Within r²SCAN+rVV10, the reaction GeH3C4H9(g) → GeH2C4H9* + H* (dissociative adsorption) at two bonded surface atoms (bare Si and bare Si) on otherwise H-covered Si(110) (1.25 nm² cell) is found to have a d(Ge–Si) at the TS (bond formed) of 3.01 Å, a d(H–Si) at the TS (bond formed) of 1.82 Å, a TS bond length of the Ge–H bond that is cleaved of 1.81 Å and a lower bound on the imaginary frequency of the transition state of 622 cm^-1. The reaction Ge2H6(g) → GeH3* + GeH3* (dissociative adsorption) at the two atoms of one dimer (bare Si and bare Si) on Si(001)-2×1 with H background coverage around the reaction site and one Sb atom just beneath that site (2.36 nm² cell) was studied in r²SCAN+rVV10, where its TS bond distance Ge-Si, shorter of the two bonds formed in the reaction equals 2.59 Å, its TS bond distance Ge-Si, longer of the two bonds formed in the reaction equals 3.75 Å, its d(Ge–Ge) at the TS (bond cleaved) equals 2.55 Å and its lower bound on the imaginary frequency of the transition state equals 104 cm^-1.